When an antimony substitutional on silicon (next to 4 Sn) in ordered Sn0.5Ge0.25Si0.25 in P3m1 (1 in 8) is calculated with DFT (r2SCAN), the energy of substitution is 0.31 eV. We ran DFT (PBEsol) on a sheet of HfZr2S6 and found that its lattice parameter along the a axis is 3.620 Å, its b is 18.80 Å and its thickness t measured between outermost atomic centres is 2.902 Å. In experiments on the (110) surface of AlSb (F-43m), the electron affinity is 3.65 eV (single crystal, (110) face, photoelectric threshold minus gap). We ran PBEsol+D3 on a (110) slab of aluminum antimonide (AlSb) (8.8 Å film) and found that its EA is 3.99 eV. We ran PET-OMat-S (machine-learned potential) on LaCu3Pt2 in P6/mmm and found that its mean atomic volume is 17.2 Å^3/atom. Experiment gives HfO2 (phase not stated) a band gap of 5.55 eV. When hafnium oxide (HfO2) in C2/m is calculated with DFT (r2SCAN), the calculated electronic band gap is 5.50 eV. We ran rVV10 on a 2D sheet of CoC2N2S2 in C2/m (2 layers) and found that its vacuum work function is 4.94 eV. We ran DFT (PBEsol) on a mercury substitutional on phosphorus in a sheet of MgP2SnS6 (1 in 6) (remark: doubtful) and found that its energy of substitution is 2.36 eV. We ran MS2 on a 2D sheet of Sb2AsClBr2 in Pmn2_1 (2 layers) (remark: doubtful: the cells may differ in a second way, such as a distortion that only some of them made, so their differences needn't come from the stated change) and found that its calculated electronic band gap is 1.19 eV. When Mg3Cu3Ag2 in C222 is calculated with EAM (force field), the highest zone-center phonon frequency of the computed cell is 363.1 cm⁻¹ and the mixing energy relative to Mg3Cu5 and Mg3Ag5 in the C222 structure is -3.290 meV per atom. We ran DFT-LDA on the MnVC2 (11-20) surface in P-6m2 (8.0 Å film) (remark: doubtful) and found that its vacuum work function is 4.63 eV. When a 2D sheet of WSSe in C2/m (1 layer) is calculated with PET-MAD-S 1.6+D3(BJ) (machine-learned potential), the enthalpy of formation is -0.74 eV per atom. We ran DFT (r2SCAN) on the MgAgAs-type ScAuSn (110) surface (11.3 Å film) (remark: doubtful: it includes the strain energy of another functional's geometry) and found that its surface energy γ is 1.43 J/m2. When a 2D sheet of InGaSeTe in R3m (2 layers) is calculated with HSE06@PBE (remark: doubtful), the EA is 4.72 eV. When the (010) surface of IrCo5 in Cmmm (15.8 Å film) is calculated with DFT (PBEsol), the N(E) within ~0.2 eV of EF is 1.520 states/eV per atom, the spin polarization P close to the Fermi level is -31.96 % and the max. atomic spin moment ms is 1.774 μB. We ran DFT-LDA on a 2D sheet of ZrSnSSe3 in Cm (1 layer) and found that its EA is 5.50 eV. We ran B3LYP on a neutral missing tin atom in ordered Sn0.125Si0.875 in R3 (32-atom cell) and found that its calculated ε(lowest unoccupied) − ε(highest occupied) is 0.000 eV and its max. atomic spin moment ms is 0.000 μB. We ran DFT (PBEsol) on the (100) surface of LiBeAs in P4/nmm (3.7 Å film) and found that its nearest-neighbor distance averaged over all atoms is 2.293 Å, its slab thickness d between the centres of the outermost atoms is 1.873 Å and its minimum atomic pair distance r_min is 2.209 Å. When Zr3WO8 in P1 is calculated with SevenNet-0 (machine-learned potential), the bulk modulus is 147 GPa. We ran rev-vdW-DF2 on the ordered Sn0.5Ge0.5 (110) surface in F-43m (11.0 Å film, hydrogen-capped) and found that its EA is 4.38 eV. We ran SCAN on YNbV5Sn6 in Cmm2 and found that its N(E) within ~0.4 eV of EF is 0.542 states/eV per atom. We ran PBE0@PBE on a 2D sheet of α-zirconium nitride iodide (1 layer) and found that its EA is 3.60 eV. We ran DFT (PBEsol) on As substituting for S in CsLi3S2 in P-3m1 (1 in 12) and found that its net spin magnetic moment per cell is 1.001 μB and its max. atomic spin moment ms is 0.330 μB. We ran SevenNet-0 (machine-learned potential) on a neutral indium self-interstitial in ordered In1.5Ga0.5S3 in R3 (30-atom cell, from the pure elements) and found that its formation energy E_f is 0.32 eV. We ran DFT (r2SCAN) on O substituting for N (site 6 of 6) in Ta2Nb3VN6 in P3m1 (16.7% O) (remark: doubtful: the moment doesn't fit the electron count, so bands are partly filled on this k-mesh) and found that its net spin magnetic moment per cell is 0.899 μB and its max. atomic spin moment ms is 0.851 μB. When a bismuth substitutional on sulfur (site 7 of 7) in ordered WS1.75Se0.25 in P3m1 (1 in 21) is calculated with vdW-DF-cx (remark: doubtful: it includes the strain energy of another functional's geometry), the energy of substitution is 3.34 eV. We ran PET-OMAD-S (machine-learned potential) on InPbTe2 in R-3m and found that its bulk modulus is 44 GPa. We ran CHGNet 0.3.0 (machine-learned potential) on the FeCoPt (11-20) surface in P3m1 (4.0 Å film) and found that its surface energy γ is 1.42 J/m2. We ran DFT (r2SCAN) on the (10-11) surface of W6Cr7 in R-3m (4.1 Å film) (remark: doubtful) and found that its vacuum work function is 4.36 eV. We ran PBE+D3(BJ) on an iodine substitutional on tellurium (site 1 of 2) in WMo3Se6Te2 in P3m1 (1 in 6) and found that its energy of substitution is 0.78 eV. When a 2D sheet of SbVSe4 in P2/m (2 layers) is calculated with PBE+D3(BJ) (remark: doubtful: the cells may differ in a second way, such as a distortion that only some of them made, so their differences needn't come from the stated change), the nearest-neighbor distance averaged over all atoms is 2.515 Å. When the Ru2SnSeS2 (010) surface in Pc (6.0 Å film) is calculated with PET-MAD-S 1.6 (machine-learned potential), the surface energy γ is 1.04 J/m2. We ran WC on a zirconium substitutional on tungsten (next to 4 Mo and 4 W) in ordered W0.5Mo0.5 in Pmmm (25% Zr) and found that its N(E) within ~0.4 eV of EF is 0.522 states/eV per atom.